Calculated properties

[HSE12s] Ga2AlP3 [Cm]: theoretical largest spacing between adjacent energy levels near the Fermi level = 2.233 eV, theoretical E_gap (HOMO-LUMO) = 2.233 eV
[DFT-HSE06] BaH2O7Cl2 [C2/c], Se-on-Cl substitution, site fraction 1/4: theoretical largest spacing between adjacent energy levels near the Fermi level = 4.710 eV, theoretical E_gap (HOMO-LUMO) = 2.228 eV, M_tot per cell = 1 μ_B, maximum local spin moment = 0.209 μ_B